Compound; Space group; Case; Functional; Remark; Result
gas-phase dissociative ionization e⁻ + WCp(CO)2(NO) → WCp(CO)(NO) + CO⁺ + 2 e⁻; -; -; B2GP-PLYP-D3(BJ)//ωB97X-D3(BJ); "not checked against measurements; a ground state's spin is unsure"; 0 K thermochemical threshold energy 16.79 eV
clean (101̄0) facet of AlN; -; ordered monolayer of the thiol C12H26S (R-SH → RS* + H*, R = dodecyl, H* on a surface anion), 3.24 molecules/nm², 1 per cell; optB88-vdW on rev-vdW-DF2 geometries; "this kind of calculation missed its lab check; such changes were mostly too negative"; Φ_coated − Φ_uncoated (step in E_vac at zero band bending) -0.88 eV
bare Ir(111); -; "C atom (in C14H17Ru; bonded to H, 2 C and Ru, and to Ir of the surface) of the adsorbed product of the step Ru(EtCp)2 → C14H17Ru* + H* (Ru(EtCp)2 dissociates at a C-H bond of an ethyl's CH3), coverage 0.98 per nm²"; r²SCAN ΔSCF on r²SCAN+rVV10 geometries; "not checked against measurements; the product may have lower forms"; "ΔEB(C 1s) after adding the work function Φ of the adsorbate-free surface, relative to C bound to H, 2 C and Ru in gaseous (EtCp)2Ru (1.43, 1.43 and 2.18 Å from its non-H neighbors) 0.30 eV; initial-state part of the C 1s shift (relative to C bonded to H, 2 C and Ru in gaseous Ru(EtCp)2, 1.43, 1.43 and 2.18 Å from its heavy neighbours, after adding the adsorbate-free surface's work function) 2.36 eV; final-state (screening) part of the C 1s shift (relative to C bonded to H, 2 C and Ru in gaseous Ru(EtCp)2, 1.43, 1.43 and 2.18 Å from its heavy neighbours, after adding the adsorbate-free surface's work function) -2.06 eV"
gas-phase dissociative electron attachment e⁻ + iPr-amd → (CH3)2CHNCNCH(CH3)2 + CH3⁻; -; parent molecule: the neutral radical of the N,N'-diisopropylacetamidinato ligand; r²SCAN-D4//ωB97X-D3(BJ); not checked against measurements; 0 K thermochemical threshold energy 1.09 eV
gas-phase reaction Al(EtCp)I2 → Al(CH3)I2 + cyclo[C(CH2)CHCHCHCH]; -; -; ωB97M-V//PBE0-D3(BJ); not checked against measurements; enthalpy of reaction at 298 K 164.5 kJ/mol
amorphous In-Ga-Zn oxide (In:Ga:Zn = 4:1:1); -; "O atom (bonded to 3 In and 1 Zn; 2.62 Å from the defect) at an O vacancy holding one H (charge +1; as H on metal; the missing O was bonded to 3 In and 1 Ga; nearest metals In at 2.1 Å, Ga at 2.2 Å, In at 2.3 Å, In at 2.7 Å and Zn at 3.0 Å)"; DFT (r2SCAN); "not checked against measurements; a learned potential made the glass; without the cell's charged background, about 0.2 eV higher per unit of positive charge; with the core hole its sign may differ"; "ΔEB(O 1s, initial state) with respect to the pristine-film O average 0.77 eV; initial-state oxygen 1s core-electron binding energy minus that of the same atom without the defect 0.21 eV"
isolated neutral Nb–Hg atom pair; -; spin treatment: unrestricted, state: lowest found; scalar-relativistic r²SCAN; -; "expectation value of S² at a separation of 0.35 Å 0.75; expectation value of S² at a separation of 0.4 Å 1.76; expectation value of S² at a separation of 0.45 Å 3.76; expectation value of S² at a separation of 0.5 Å 3.75; expectation value of S² at a separation of 0.6 Å 3.76; expectation value of S² at a separation of 0.7 Å 3.77"
amorphous HfO₂ with 6.7×10¹⁴ OH/cm²; -; "reaction O-H* + HfCpCl3 → O-Hf(C5H5)Cl2* + HCl (HfCpCl3 = trichloro(cyclopentadienyl)hafnium) at a full inhibitor layer of (dimethylamino)trimethylsilane (bound by SiMe3(NMe2) + H* → SiC3H9* + C2H7N; 2.5 per nm²), less one molecule per cell,, in-plane cell area 1.19 nm²"; HSE06-D3(BJ)//r²SCAN+rVV10; "not checked against measurements; one patch of a glass that a learned potential made"; "apparent barrier (transition state vs. separated reactants) -0.31 eV; energy barrier with respect to the adsorbed state 1.20 eV; ETS(inhibited) − ETS(uninhibited), each at its best site 1.10 eV; ΔEr for forming the adsorbed products from the non-interacting reactants -0.53 eV; overall energy change of reaction from isolated reactants to isolated products -0.35 eV"
amorphous TiO₂ with 4.1×10¹⁴ OH/cm²; -; "reaction MoCl5 → MoCl4* + Cl* at a full inhibitor layer of 3-hexyne (bound by hexyne + H* → C6H11*; 2.7 per nm²), less one molecule per cell,, in-plane cell area 1.46 nm², pressure of the gas 10 Pa"; transition-state theory on r²SCAN+rVV10; "not checked against measurements; an unconfirmed saddle; one patch of a glass that a learned potential made; the product can fall back, so it assumes a further step that takes 1 s; with estimated vibrations"; "log10(net TOF / s⁻¹) at 250 °C, without competing reactions -2.2; log10(net TOF / s⁻¹) at 400 °C, without competing reactions -4.0; log10(net TOF / s⁻¹) at 550 °C, without competing reactions -5.8"
bare (0001)-oriented ruthenium surface; -; "surface Ru atom (bonded to H and 9 Ru, and to Si of the adsorbate; 0.1 Å above the adsorbate-free surface's top heavy atom; one of 3 alike) beside the adsorbed product of the step SiH3* → SiH2* + H* (earlier: SiH4 dissociates at its bond to H), areal coverage of 0.99 per square nanometer"; r²SCAN ΔSCF on r²SCAN+rVV10 geometries; "its lab check passed, but had no case like this; the product may have lower forms"; "ruthenium 3d5/2 electron binding energy below the Fermi level after calibration against a single experimental peak 279.66 eV; Ru 3d5/2 BE shift from the substrate signal -0.34 eV; Ru 3d5/2 core-level shift excluding final-state screening, relative to the same line of the substrate -0.36 eV; final-state component of the Ru 3d5/2 CLS (referenced to the substrate line) 0.02 eV"
step Si(OH)₂(CH₃)(OSi(OH)₃) + HF → SiF(OH)₂(CH₃) + Si(OH)₄ in aqueous medium; -; undissociated species, c = 1 mol/L, pure H2O as implicit solvent only; PBE0-D3(BJ)/SMD//B3LYP-D4; "checked against only a few measurements; the continuum hydrates HF too weakly"; Gibbs free energy of reaction at 25 °C -32.9 kJ/mol
low-density a-InGaZnO₄ (ρ = 5.24 g/cm³); -; O atom (bonded to 2 Ga and 1 Zn at 1.83 to 1.89 Å), undefected host, quenched structure no. 4; DFT (r2SCAN); "such values missed their lab check; a learned potential made the glass"; "¹⁷O NMR quadrupolar coupling parameter C_Q 4.68 MHz; quadrupole asymmetry parameter η 0.28"
amorphous InGaZnO_x (In/Ga/Zn molar ratio 2/1/1); -; "In atom (bonded to 5 O; 3.66 Å from the defect) at interstitial H (charge +1; as a hydroxyl; nearest metals Zn at 2.6 Å, In at 2.6 Å, In at 2.6 Å, Zn at 3.0 Å and Ga at 3.0 Å)"; LAK on r²SCAN geometries; "such values missed their lab check, which had only other elements; a learned potential made the glass"; C_Q (e²qQ/h) of ¹¹⁵In 157 MHz
gas-phase dissociation CF3CF2CH3⁻ (much stretched) → CF3CF2CH2⁻ (much stretched) + H; -; parent molecule: 1,1,1,2,2-pentafluoropropane; ωB97M-V//ωB97X-D3(BJ); "not checked against measurements; the ion is at best metastable"; 0 K dissociation energy 1.82 eV
polar orthorhombic (Pca21) HfO2 with Ta on 3.12% of the cation sites and N on 1.56% of the anion sites; -; stress-free, one quasi-random Hf31TaO63N cell; DFT (LDA); not checked against measurements; calculated band gap Eg (counting any defect levels) 3.59 eV
β-molybdenum disilicide; P6₂22; phosphorus replacing silicon (PSi), atoms exchanged with reservoirs of the pure elements; r²SCAN with HSE06 band edges; "an unsure finite-size correction; not checked against measurements"; "defect formation energy with EF halfway between the VBM and CBM 0.93 eV; ground-state defect charge for EF − EV = Eg/2 1 e"
AlH(CH₃)₂* → Al(CH₃)₂* + H* on the Al-terminated RuAl(100) surface; -; -; rev-vdW-DF2; this method missed its lab check; "Ea from the adsorbed reactant 1.08 eV; energy of the activated complex relative to the reactant in the gas phase -0.91 eV"
bare (100) face of TiN; -; reaction SiMe2(NMe2)2 → SiMe2(NMe2)* + NMe2* (SiMe2(NMe2)2 = bis(dimethylamino)dimethylsilane), in-plane cell area 1.16 nm²; rev-vdW-DF2//r²SCAN+rVV10; not checked against measurements; ΔE, separated reactants → adsorbed products, annealed surface -1.19 eV
conversion of surface-bound cyclo[CH(O)CH₂CHCHCHCH] to cyclo[CCH₂CH(O)CHCHCH] by O adatoms, with OH* as co-product, on Mo(110); -; -; harmonic transition-state theory on RPBE//rev-vdW-DF2; -; "log10 of the forward rate constant in s⁻¹ at 200 °C, per site at unit coverages -2.2; log10 of the forward rate constant in s⁻¹ at 300 °C, per site at unit coverages 0.5; log10 of the forward rate constant in s⁻¹ at 400 °C, per site at unit coverages 2.4; log10 of the reverse rate coefficient in s⁻¹ per surface site at 300 °C, for unit coverages of the reacting species 7.0"
adatom of Se on free-standing monolayer WSe2 (2H) under 2% biaxial compression; -; -; rev-vdW-DF2; -; charge state with the lowest formation energy at midgap EF 0.00 e
SiO₂/4H-SiC structure with polar interfaces; -; "C atom (bonded to 2 C at 1.42 to 1.43 Å with an angle of 138°; 2.5 Å from the defect's centre; 2.9 Å into the 4H-SiC from the interface at the Si face (0001) of 4H-SiC) at a C vacancy with 3 N in place of 3 Si beside it (charge +2; spin moment 1 μB; 3.7 Å into the 4H-SiC from the interface at the Si face (0001) of 4H-SiC) in a stack"; hybrid DFT (HSE06); "one small model of the interface; includes a wider rearrangement of the stack; atoms move off their sites"; ground-state IAO charge of C 0.08 e
gas-phase reaction MoOF4 + B(OH)(OSiH3)2 → Mo(OB(OSiH3)2)(OH)F4; -; "second reactant: a molecular model of boron's hydroxyl; surface modeled: silica"; ωB97M-V//ωB97X-D3(BJ) (ωB97X-V for some structures); -; "κ_Eck at 100 °C for the highest-lying TS 3.3; κ_Eck at 200 °C for the highest-lying TS 2; κ_Eck at 300 °C for the highest-lying TS 1.6; κ_Eck at 400 °C for the highest-lying TS 1.4"
gaseous SiH(NMe2); -; name: (dimethylamido)hydridosilicon; CCSD(T)//ωB97X-D3(BJ); "not checked against measurements; more diffuse functions might bind the anion more; the ion is at best metastable"; "adiabatic electron affinity (EA_a) 0.06 eV; anion VDE 0.21 eV"
bare W(110); -; "surface W atom (bonded to 10 W, and to Cl of the adsorbate; level with the adsorbate-free surface's top heavy atom; one of 2 alike) beside reacted ClF3 (split into Cl (on W) and 3 × F (on W)), coverage 0.88 per nm²"; r²SCAN on r²SCAN+rVV10 geometries; other products may be lower; "Bader effective charge of tungsten in the ground state 0.14 e; Bader charge of W with the core hole (hole charge included) -0.43 e; CLS_max − CLS_min for W 4f7/2 over like atoms (initial state) 0.11 eV"